DFT results

At the RPBE//rev-vdW-DF2 level, the reaction Ru(PhEt)(chd)* → Ru(PhEt)* + chd* on Ru(0001) precovered with 5.0 H per nm² (1.59 nm² cell, PhEt: ethylbenzene, chd: 1,3-cyclohexadiene) (remark: the search may have missed a lower arrangement of the layer; no saddle, and the path may rise further; the reactant is unbound in this method, so this means little) shows an activation energy along the proposed path, from the adsorbed reactant of 3.64 eV. According to RPBE//rev-vdW-DF2, Al(CH$_3$)F$_2$* → AlF$_2$* + CH$_3$* on Mo(110) (remark: no saddle, as the path falls straight to the products) has an activation energy along the proposed path, from the adsorbed reactant of 0.29 eV and a highest energy on the proposed pathway, relative to the vapour-phase reactant of -0.79 eV. At the r2SCAN+rVV10//rev-vdW-DF2 level, the reaction Co(tmeda)(C2H5)Cl* → Co(tmeda)Cl* + C2H5* on Al/Co-terminated CoAl(110) (tmeda: tetramethylethylenediamine) (remark: the same calculation in rev-vdW-DF2 missed its lab check; the energy of spin polarization is rev-vdW-DF2's; the program warned about an electronic state; may be too high, as its change with spin is borrowed; a lower path, on which other bonds change too, may exist; no saddle, as the path falls straight to the products; the slab's lower magnetic state isn't used) shows an activation energy along the proposed path, from the adsorbed reactant of 0.53 eV.